First-principles data

We ran r2SCAN+rVV10 on EtI adsorbed on hydroxylated monoclinic ZrO2(-111), with 4.5 bridging OH per nm² (associative (non-dissociative) adsorption at 0.75 nm⁻²) and found that its shortest bond from adsorbate I to surface Zr is 3.24 Å, its largest change in C-H bond length on adsorption is 0.003 Å, its largest change in I-C bond length on adsorption is 0.001 Å and its largest change in C-C bond length on adsorption is 0.000 Å.
When SiI3N(CH3)2 adsorbed on Si-terminated ZrSi2(021) (axes c < a < b) is calculated with rev-vdW-DF2 (remark: some starts fell apart, so it may be short-lived), the shortest bond from adsorbate I to surface Zr is 3.28 Å, the C-N bond length within the adsorbate is 1.47 Å, the N-Si bond length within the adsorbate is 1.74 Å and the longest Si-I bond length within the adsorbate is 2.55 Å.